Computed values

| compound | space group | system | theory | remark | result |
|---|---|---|---|---|---|
| LaGeSi | Imma, No. 74 | - | r²SCAN, from the optical spectrum | - | intraband plasma frequency 4.70 eV |
| zinc blende HgTe | - | - | r²SCAN+rVV10, with independent particles | - | k_film(365 nm) 1.36; 365 nm refractive index (RI) of the film 2.64 |
| HoCo2Ge2 | I4/mmm, No. 139 | - | phonons alone in PBEsol, at 300 K | - | electronic mean free path ℓ at room temperature 8.8 nm |
| Cu2MgSiSeS3 | Pmn21, No. 31 | - | DFT (r2SCAN) | - | mass per unit volume 3.79 g/cc; formation energy with respect to competing phases 12 meV atom⁻¹; E_coh 3.99 eV per atom |
| Y5Bi4Se | R-3m, No. 166 | - | r²SCAN+rVV10, for the best-conducting or the mean polarisation | - | interband onset energy (interband ε₂ = 1, best-conducting or average polarisation) 0.33 eV |
| CaTe3O8 | C2/c | temperature: 300, mass of: Ca, mass: 87.6 | Boltzmann equation in r²SCAN, with Ca's mass set to 87.6 | - | relative coherence contribution to the lattice thermal conductivity at room temperature (BTE, r2SCAN, one element's mass changed) 9.17 %; four-phonon scattering fraction for heat-carrying modes at room temperature from the Boltzmann transport equation with r2SCAN and an altered atomic mass for one element 4.4 %; phonon MFP at 50% κL accumulation at room temperature from the r2SCAN BTE with the atomic mass of one element modified 29.7 nm; BTE-calculated LTC along the a axis at room temperature using r2SCAN with one element assigned a different mass 3.58 W/mK; κL along b at room temperature (r2SCAN, phonon BTE, modified mass for one element) 2.71 W/mK; c-axis lattice thermal conductivity at room temperature from the Boltzmann transport equation in r2SCAN with the atomic mass of one element altered 5.11 W/mK |
| Sc2ReSi2 | C2/m, No. 12 | - | DFT (r2SCAN) | - | ΔEf -0.7 eV per atom |
| CaC4O4 | I4/mcm, No. 140 | - | DFT (r2SCAN) | - | shear modulus 38 GPa; modulus of elasticity in tension 98 GPa |
| ordered Mg0.5Cd0.5Se | P-4m2, No. 115 | - | Boltzmann equation in r²SCAN | - | ratio of largest to smallest principal lattice thermal conductivity at room temperature from the phonon Boltzmann equation at the r²SCAN level 1.21; lattice contribution to the thermal conductivity along the least conducting axis at room temperature, calculated by solving the BTE with the r²SCAN functional 6.66 W/mK; average frequency-normalised phonon broadening at room temperature at the r2SCAN level 1.1 %; orientation-averaged phonon thermal conductivity at room temperature from r²SCAN Boltzmann transport calculations 7.61 W/mK |
| Na2ZnSiO4 | Pc, No. 7 | - | strained cells' levels (r²SCAN, without spin-orbit coupling) | - | hole deformation potential 1.2 eV |
| weberite Pb2Sb2O7 | Ima2, No. 46 | - | DD-r²SCANH with spin-orbit coupling | - | minimum direct energy gap less the fundamental gap with the dielectric-dependent hybrid DD-r²SCANH 0.22 eV |
| MgBeGe2As4 | I-4, No. 82 | - | B3LYP | - | low-frequency dielectric constant 12 |
| La3Bi2Se | P-3m1 | - | DFT (PBEsol) | - | net spin moment 0.0 Bohr magnetons per atom |
| Pt5B2 | C2/c, No. 15 | - | r²SCAN, from the optical spectrum | - | intraband plasma frequency 3.65 eV |
| NbO(PO4) | P4/n, No. 85 | - | hybrid DFT (HSE06) | - | calculated energy band gap 5.0 eV |
| Mg2CdZn2Se5 | Imm2 | (100) surface | r²SCAN+rVV10 | - | surface energy per unit area 0.6 J/m2 |
| Mg30ZnNiO32 | P4/mmm, No. 123 | temperature: 300 | Boltzmann equation in PET-OMat, on a structure that the potential relaxed and DFT didn't | without scattering by spins | directionally averaged lattice contribution to the thermal conductivity at room temperature (MLFF + BTE) 23.86 W/mK; lattice thermal conductivity along the most conductive direction at room temperature from the Boltzmann transport equation with a machine-learned potential 23.90 W/mK; phonon thermal conductivity κph in the direction where it is lowest, from the Boltzmann equation with an ML potential at room temperature 23.84 W/mK; ratio of κL along the most conductive direction to that along the least conductive at room temperature (Boltzmann transport, ML interatomic potential) 1.00; isotropic average of κl at room temperature in the absence of isotopic disorder (MLFF-based Boltzmann transport calculation) 24.66 W/mK; aa component of the lattice thermal conductivity tensor at room temperature (phonon Boltzmann equation, ML interatomic potential) 23.84 W/mK |
| HfTiO4 | P21212 | compare: mixture | LDA against the same mixture relaxed again | - | E(compound) − E(competing-phase mixture) in DFT-LDA 56 meV atom⁻¹ |
| SrSc2O2 | I4/mmm | (105) surface | DFT (PBEsol) | perhaps lowered by a distortion | surface energy per unit area 0.7 J/m2 |
| SrLaO2(O2) | Cm, No. 8 | - | hybrid DFT (HSE06) | - | frequency of the highest optical mode at Γ calculated with the HSE06 hybrid functional, neglecting LO–TO splitting 1276 cm^-1; maximum IR mode intensity calculated with HSE06 706 km/mol per formula unit; volume-normalized sum of all IR mode intensities calculated with HSE06 28.00 km/mol per Å³; strongest IR line intensity normalized to the sum of all IR intensities, calculated with HSE06 25 %; wavenumber of the most intense infrared band calculated with HSE06 333 cm^-1 |
| CrAsO4 | Pnma, No. 62 | - | r²SCAN+U | - | shear modulus 67 GPa; modulus of elasticity in tension 166 GPa |
| Pd5SnTe2 | I4/mmm | - | r²SCAN, for the best-conducting or the mean polarisation | above a zero of ε1 at 0.57 eV that is too damped to count | lowest plasmon excitation energy (polarization-averaged or polarized along the best-conducting direction) 14.05 eV |
| Cd3Se2S | Cc, No. 9 | - | Boltzmann equation in r²SCAN+rVV10 | - | ratio of largest to smallest principal lattice thermal conductivity at room temperature from the phonon Boltzmann equation at the r²SCAN level 1.20; lattice contribution to the thermal conductivity along the least conducting axis at room temperature, calculated by solving the BTE with the r²SCAN functional 4.40 W/mK; mean phonon Γ/ω at room temperature (r2SCAN BTE) 2.29 %; orientation-averaged phonon thermal conductivity at room temperature from r²SCAN Boltzmann transport calculations 4.91 W/mK |
| ordered Hg0.5Zn0.5S | P3m1, No. 156 | - | hybrid DFT (HSE06) | - | ΔEf -0.6 eV per atom |